Co on Al's site in GaAl3P4 (P-43m) (an ordered alloy) was studied in DFT (r2SCAN) (remark: this charge state isn't settled), where its Bader charge on Co for defect charge state q = 0 equals 0.54 e.
Co on Si's site in Si2CN4 (Aea2) was studied in DFT (r2SCAN), where its Bader charge on Co for defect charge state q = 0 equals 1.54 e, its Bader charge on Co for defect charge state q = -1 equals 1.45 e and its Bader charge on Co for defect charge state q = -2 equals 1.22 e.
Aluminum-site cobalt ($\mathrm{Co_{Al}}$) in luzonite Ga$_3$AlAs$_4$ (P-43m) (ordered alloy) was studied in DFT (r2SCAN), where its Bader charge on Co for defect charge state q = 0 equals 0.47 e and its Bader charge on Co for defect charge state q = -1 equals 0.54 e.